| Crystal | Case | Functional | Remark | Result |
|---|---|---|---|---|
| water-induced Si–O bond scission in aqueous Si(OH)F2-OSiH3 (a molecular model of SiO2) | etchant at 1 mol/L, no additional explicit waters, associative path other than the lowest found | PBE0-D3(BJ)/SMD//B3LYP-D4 | this method missed its lab check; the vibrations don't confirm a saddle | Δ‡G at 25 °C (greatest increase from the reactants or any preceding local minimum) 118.9 kJ/mol |
| wet-chemical oxidation of the silicon–germanium bond in SiF3–Ge(SiH3)3 (SiGe cluster model) by aqueous peracetic acid | 3 additional explicit water molecules, 1 M etchant, stepwise oxidation | r2SCAN-D4/SMD//B3LYP-D4 | this method missed its lab check; ωB97M-V's barriers for Ge and SiGe are far above those from measured etch rates | Δ‡G at 25 °C (greatest increase from the reactants or any preceding local minimum) 34.5 kJ/mol; log₁₀(k_TST/s⁻¹) per bond (25 °C, [etchant] = 1 M) 6.8 |
| wet-etch step in which aqueous F⁻ breaks the Mo-O bond of the MoO3 cluster model MoO2(OH)-OMoO2OH | 2 additional explicit H₂O, etchant at 1 mol L⁻¹, path starting with binding of the new group at the metal center | r2SCAN-D4/SMD//B3LYP-D4 | this method missed its lab check; the metal has fewer neighbors than in many solids, so may react far more easily than its film; the metal may hold too few waters; ωB97M-V's barriers on metals are below measured ones; forms with a further bridge, which can be much lower, were left out | Δ‡G at 25 °C (greatest increase from the reactants or any preceding local minimum) 30.5 kJ/mol; log₁₀(k_TST/s⁻¹) per bond (25 °C, [etchant] = 1 M) 7.5 |
| the aqueous cleavage of the Si-O bond of Si(OH)F2-OSiH3 (a cluster model of SiO2) by F⁻ | 4 further explicit waters, etchant at 1 mol/L, an alternative to the lowest path found, associative path | ωB97M-V/C-PCM//B3LYP-D4 | this method missed its lab check; the vibrations don't confirm a saddle | Δ‡G at 25 °C (greatest increase from the reactants or any preceding local minimum) 61.8 kJ/mol |
| the aqueous cleavage of the Ge-Ge bond of GeH2(GeH3)-GeH3 (a cluster model of germanium) by F⁻ | 1 further explicit water, etchant at 1 mol/L, direct path with no adduct | r2SCAN-D4/SMD//B3LYP-D4 | this method missed its lab check; with so few waters the barrier may be far off; ωB97M-V's barriers for Ge and SiGe are far above those from measured etch rates | Δ‡G at 25 °C (greatest increase from the reactants or any preceding local minimum) 109.6 kJ/mol; log₁₀(k_TST/s⁻¹) per bond (25 °C, [etchant] = 1 M) -6.4 |
| aqueous Sn-O scission with OH⁻ as the etching species (SnF3-OSn(OH)3 cluster for SnO2) | with 3 extra water molecules treated explicitly, 1 mol L⁻¹ etchant, via hydrolysis | ωB97M-V/C-PCM//B3LYP-D4 | this method missed its lab check; the metal has fewer neighbors than in many solids, so may react far more easily than its film; the metal may hold too few waters; ωB97M-V's barriers on metals are below measured ones; forms with a further bridge, which can be much lower, were left out | Δ‡G at 25 °C (greatest increase from the reactants or any preceding local minimum) 76.6 kJ/mol; log₁₀(k_TST/s⁻¹) per bond (25 °C, [etchant] = 1 M) -0.6 |
| the aqueous cleavage of the Si-O bond of Si(OH)2-O in the ring Si(OH)2O(SiH2O)4 (a cluster model of SiO2) by H2F3⁻ | 3 further explicit waters, etchant at 1 mol/L, associative path | r2SCAN-D4/SMD//B3LYP-D4 | this method missed its lab check | Δ‡G at 25 °C (greatest increase from the reactants or any preceding local minimum) 33.1 kJ/mol; log₁₀(k_TST/s⁻¹) per bond (25 °C, [etchant] = 1 M) 7.0 |
| cleavage of the Si–H bond in SiH(OH)2-H by aqueous HF | 3 additional explicit H₂O, etchant at 1 mol L⁻¹, alternative pathway (associative) rather than the lowest found | ωB97M-V/SMD//B3LYP-D4 | this method missed its lab check; a structure keeps a stray imaginary mode | Δ‡G at 25 °C (greatest increase from the reactants or any preceding local minimum) 72.9 kJ/mol |
| silicon nitride wet-etch step in which H2O cleaves the Si-N bond of the model cluster SiF3-NHSi(NH2)3 in aqueous solution | associative mechanism, in pure water, 3 extra water molecules treated explicitly | LC-ωPBE-D3(BJ)/SMD//B3LYP-D4 | this method missed its lab check; ωB97M-V's Si-N barriers are far below those from measured etch rates | Δ‡G at 25 °C (greatest increase from the reactants or any preceding local minimum) 52.6 kJ/mol; log10 of the pseudo-first-order Eyring rate constant per bond in s⁻¹ at 25 °C in pure water 3.6 |
| F⁻-induced Si-N bond cleavage of SiF2-NH within the SiF2NH(SiH2NH) ring in aqueous solution, modelling silicon nitride | 3 additional explicit water molecules, 1 M etchant, associative mechanism | DLPNO-CCSD(T)/CBS//B3LYP-D4 plus ωB97M-V/SMD solvation | this method missed its lab check; ωB97M-V's Si-N barriers are far below those from measured etch rates | Δ‡G at 25 °C (greatest increase from the reactants or any preceding local minimum) 33.8 kJ/mol; log₁₀(k_TST/s⁻¹) per bond (25 °C, [etchant] = 1 M) 6.9 |
| Si–N bond cleavage in Si(NHSiH3)(OH)2-NHSiH3 (a silicon nitride cluster model) by HF2⁻ with NH4⁺ in aqueous solution | associative (A) path, second alternative to the lowest found, 3 added explicit waters, 1 M preassembled etchant | ωB97M-V/SMD//B3LYP-D4 | this method missed its lab check; ωB97M-V's Si-N barriers are far below those from measured etch rates | Δ‡G at 25 °C (greatest increase from the reactants or any preceding local minimum) 56.4 kJ/mol |
| the aqueous cleavage of the Si-O bond of Si-OH at a corner of the cube Si8O12, whose other corners bear H (a cluster model of SiO2) by OH⁻ | 3 further explicit waters, etchant at 1 mol/L, associative path | LC-ωPBE-D3(BJ)/SMD//B3LYP-D4 | this method missed its lab check | Δ‡G at 25 °C (greatest increase from the reactants or any preceding local minimum) 67.8 kJ/mol; log₁₀(k_TST/s⁻¹) per bond (25 °C, [etchant] = 1 M) 0.9 |
| breaking of the gallium–oxygen bond by H3PO4 in water in the Ga(OH)2(H2O)–OZn(OH)(H2O)2 cluster model of indium, gallium, zinc or tin oxide (for example IGZO or ITO) | extra explicit H2O: 3, etchant: 1 mol/L, pathway: direct, no adduct | r2SCAN-D4/SMD//B3LYP-D4 | this method missed its lab check; another path, with a much lower barrier, may be taken instead; the metal has fewer neighbors than in many solids, so may react far more easily than its film; the metal may hold too few waters; ωB97M-V's barriers on metals are below measured ones; forms with a further bridge, which can be much lower, were left out | Δ‡G at 25 °C (greatest increase from the reactants or any preceding local minimum) 35.0 kJ/mol; log₁₀(k_TST/s⁻¹) per bond (25 °C, [etchant] = 1 M) 6.7 |
| cleavage of the Si–C bond in Si(OH)3-CH3, a molecular model of low-k organosilicate glass, by aqueous HF | 1 further explicit water, etchant at 1 mol/L, an alternative to the lowest path found, dissociative path | PBE0-D3(BJ)/SMD//B3LYP-D4 | this method missed its lab check; rough, as a constrained structure stands in for a saddle | Δ‡G at 25 °C (greatest increase from the reactants or any preceding local minimum) 180.2 kJ/mol |
| Ge–Si oxidation reaction between ClO⁻ and the GeH2(OH)–SiH3 molecular cluster model of SiGe in aqueous solution | with 3 more explicit water molecules and 1 mol dm⁻³ etchant, oxidation in more than one step, not the most favourable route found | ωB97M-V/C-PCM//B3LYP-D4 | this method missed its lab check; only the oxidant's O transfer was searched, and its Cl transfer may be much faster; ωB97M-V's barriers for Ge and SiGe are far above those from measured etch rates | Δ‡G at 25 °C (greatest increase from the reactants or any preceding local minimum) 40.5 kJ/mol |
| Si-Si bond oxidation of SiF3-Si(GeH3)3 (SiGe cluster model) by peracetic acid in aqueous solution | with 3 more explicit water molecules and 1 mol dm⁻³ etchant, oxidation in more than one step, not the most favourable route found | r2SCAN-D4/SMD//B3LYP-D4 | this method missed its lab check | Δ‡G at 25 °C (greatest increase from the reactants or any preceding local minimum) 45.7 kJ/mol |
| acid hydrolysis of the Si–Si bond in the silicon cluster model SiF3-SiH3 by H3O⁺ in aqueous solution | 3 additional explicit water molecules, 1 M etchant, associative mechanism | ωB97M-V/C-PCM//B3LYP-D4 | this method missed its lab check; probably too high, as the hydronium must stay beside the bond | Δ‡G at 25 °C (greatest increase from the reactants or any preceding local minimum) 202.8 kJ/mol; log₁₀(k_TST/s⁻¹) per bond (25 °C, [etchant] = 1 M) -22.7 |
| aqueous cleavage of the Si-O bond of SiF-O at a corner of the cube Si8O12, whose other corners bear H (a cluster model of SiO2) by water | competing associative path, not the lowest found, 3 extra explicit waters, pure water | PBE0-D3(BJ)/SMD//B3LYP-D4 | this method missed its lab check | Δ‡G at 25 °C (greatest increase from the reactants or any preceding local minimum) 65.5 kJ/mol |
| aqueous cleavage of the Si-B bond of SiH2(OH)-BH3⁻ (a cluster model of boron-doped silicon) by HF with H3O⁺ | reactants plus 3 explicit H2O, preformed etchant complex conc. 1 M, direct non-adduct route | LC-ωPBE-D3(BJ)/SMD//B3LYP-D4 | this method missed its lab check | Δ‡G at 25 °C (greatest increase from the reactants or any preceding local minimum) 64.2 kJ/mol; common logarithm of the transition-state theory (TST) rate per bond per second with 1 molar pre-associated etchant at 25 °C 1.5 |
| the aqueous oxidation of the Si-Si bond of SiF3-SiH(SiH3)2 (a cluster model of silicon) by HO2⁻ | 3 further explicit waters, etchant at 1 mol/L, a second alternative to the lowest path found, multistep oxidation | ωB97M-V/C-PCM//B3LYP-D4 | this method missed its lab check; rough, as a constrained structure stands in for a saddle | Δ‡G at 25 °C (greatest increase from the reactants or any preceding local minimum) 70.1 kJ/mol |
| the aqueous cleavage of the Ti-N bond of TiF3-NHTi(OH)3 (a cluster model of the oxidised surface of a nitride of Ti) by HF | 3 further explicit waters, etchant at 1 mol/L, a path on which the metal first binds the new group | r2SCAN-D4/SMD//B3LYP-D4 | this method missed its lab check; the metal has fewer neighbors than in many solids, so may react far more easily than its film; the metal may hold too few waters; ωB97M-V's barriers on metals are below measured ones; forms with a further bridge, which can be much lower, were left out | Δ‡G at 25 °C (greatest increase from the reactants or any preceding local minimum) 33.9 kJ/mol; log₁₀(k_TST/s⁻¹) per bond (25 °C, [etchant] = 1 M) 6.9 |
| the aqueous cleavage of the Si-N bond of Si(NHSiH3)2(NH2)-NH2 (a cluster model of silicon nitride) by F⁻ with NH4⁺ | 3 further explicit waters, etchant at 1 mol/L, its parts already together, an alternative to the lowest path found, associative path | PBE0-D3(BJ)/SMD//B3LYP-D4 | this method missed its lab check; ωB97M-V's Si-N barriers are far below those from measured etch rates | Δ‡G at 25 °C (greatest increase from the reactants or any preceding local minimum) 45.5 kJ/mol |
| Si–N bond cleavage in SiH(OH)2-NHSiH3 (a silicon nitride cluster model) by HF2⁻ with NH4⁺ in aqueous solution | 3 more waters included explicitly, 1 mol dm⁻³ etchant with its components already associated, proceeds associatively | r2SCAN-D4/SMD//B3LYP-D4 | this method missed its lab check; ωB97M-V's Si-N barriers are far below those from measured etch rates | Δ‡G at 25 °C (greatest increase from the reactants or any preceding local minimum) 38.9 kJ/mol; common logarithm of the transition-state theory (TST) rate per bond per second with 1 molar pre-associated etchant at 25 °C 6.0 |
| Si-C bond rupture in the Si(OH)3-CF3 model cluster by acid hydrolysis with H3O⁺(aq), representing a pristine or plasma-processed low-k film | 3 additional explicit water molecules, 1 M etchant, associative mechanism | r2SCAN-D4/SMD//B3LYP-D4 | this method missed its lab check; probably too high, as the hydronium must stay beside the bond | Δ‡G at 25 °C (greatest increase from the reactants or any preceding local minimum) 144.6 kJ/mol; log₁₀(k_TST/s⁻¹) per bond (25 °C, [etchant] = 1 M) -12.5 |
| the aqueous cleavage of the Si-O bond of Si(CF3)(OH)2-OSiH3 (a cluster model of a low-k film or a silane's monolayer) by HF with H3O⁺ | 3 further explicit waters, etchant at 1 mol/L, its parts already together, associative path | ωB97M-V/SMD//B3LYP-D4 | this method missed its lab check | Δ‡G at 25 °C (greatest increase from the reactants or any preceding local minimum) 37.5 kJ/mol; common logarithm of the transition-state theory (TST) rate per bond per second with 1 molar pre-associated etchant at 25 °C 6.2 |
| aqueous-phase reaction of H2O with SiH(SiH3)2-SiH3 (Si cluster model) that breaks the Si-Si bond | direct mechanism in pure water, no adduct, 2 extra explicit H2O | PBE0-D3(BJ)/SMD//B3LYP-D4 | this method missed its lab check | Δ‡G at 25 °C (greatest increase from the reactants or any preceding local minimum) 147.9 kJ/mol; log10 of the pseudo-first-order Eyring rate constant per bond in s⁻¹ at 25 °C in pure water -13.1 |
| the aqueous cleavage of the Ge-O bond of Ge(OH)F2-OSiH3 (a cluster model of SiGe's oxide) by OH⁻ | 3 further explicit waters, etchant at 1 mol/L, associative path | LC-ωPBE-D3(BJ)/SMD//B3LYP-D4 | this method missed its lab check | Δ‡G at 25 °C (greatest increase from the reactants or any preceding local minimum) 55.0 kJ/mol; log₁₀(k_TST/s⁻¹) per bond (25 °C, [etchant] = 1 M) 3.2 |
| H3PO4-assisted hydrolysis of the Ge-H bond in Ge(GeH3)3-H, a Ge cluster model, in water | extra explicit H2O: 3, etchant: 1 mol/L, pathway: direct, no adduct | r2SCAN-D4/SMD//B3LYP-D4 | this method missed its lab check; ωB97M-V's barriers for Ge and SiGe are far above those from measured etch rates | Δ‡G at 25 °C (greatest increase from the reactants or any preceding local minimum) 142.9 kJ/mol; log₁₀(k_TST/s⁻¹) per bond (25 °C, [etchant] = 1 M) -12.2 |
| the aqueous oxidation of the Ge-Si bond of Ge(SiH3)2(OH)-SiH3 (a cluster model of SiGe) by H2O2 with NH3 | 3 further explicit waters, etchant at 1 mol/L, its parts already together, an alternative to the lowest path found, multistep oxidation | ωB97M-V/SMD//B3LYP-D4 | this method missed its lab check; the vibrations don't confirm a saddle; ωB97M-V's barriers for Ge and SiGe are far above those from measured etch rates | Δ‡G at 25 °C (greatest increase from the reactants or any preceding local minimum) 60.2 kJ/mol |
| Si–N bond cleavage in Si(NH2)(OH)2-NHSiH3 (a silicon nitride cluster model) by OH⁻ with N(CH3)4⁺ in aqueous solution | associative mechanism, not the lowest pathway located, 3 additional explicit waters, preformed etchant complex at 1 mol/L | r2SCAN-D4/SMD//B3LYP-D4 | this method missed its lab check; ωB97M-V's Si-N barriers are far below those from measured etch rates | Δ‡G at 25 °C (greatest increase from the reactants or any preceding local minimum) 54.5 kJ/mol |
| Si–N bond scission by aqueous HF/H3PO4 in the SiN_x model cluster Si(NH2)3-NHSiH3 | associative mechanism, not the lowest pathway located, 3 additional explicit waters, preformed etchant complex at 1 mol/L | LC-ωPBE-D3(BJ)/SMD//B3LYP-D4 | this method missed its lab check; the vibrations don't confirm a saddle; ωB97M-V's Si-N barriers are far below those from measured etch rates | Δ‡G at 25 °C (greatest increase from the reactants or any preceding local minimum) 49.6 kJ/mol |
| aqueous-phase H3PO4 attack cleaving the Zr–N linkage of the Zr(OH)3-NH2 cluster representing an oxidized zirconium nitride surface | 3 additional explicit water molecules, 1 M etchant, alternative to the lowest pathway found, incoming group binds to the metal first | ωB97M-V/C-PCM//B3LYP-D4 | this method missed its lab check; the metal has fewer neighbors than in many solids, so may react far more easily than its film; the metal may hold too few waters; ωB97M-V's barriers on metals are below measured ones | Δ‡G at 25 °C (greatest increase from the reactants or any preceding local minimum) 76.7 kJ/mol |